Task: estimate the DFT (r2SCAN) result for N_O in a-InGaZnO$_4$ (cooling rate 3 K/ps) (first coordination shell of the O site before defect formation: Zn 1.96 Å, Ga 2.02 Å, In 2.19 Å, In 2.26 Å) (remark: a learned potential made the glass; not checked against measurements, and a related check on crystals missed; a single hole may be bound too weakly; one site in one model).
Answer: effective U parameter (correlation energy) -0.16 eV

Q: What does TASK give for a C vacancy near the SiO$_2$/4H-SiC interface, with SiO$_2$ on both polar faces (z = 3.1 Å on the 4H-SiC side of interface 2 (C-face (000$\bar{1}$) 4H-SiC against SiO$_2$), bonded to 4 Si atoms) (remark: one site in one model; the carrier is trapped on other atoms nearby; the same calculation in HSE06 missed its lab check)?
A: The effective U for charge state +1 is -0.28 eV, the effective U for charge state 0 is 1.69 eV and the effective U for charge state -1 is 0.13 eV.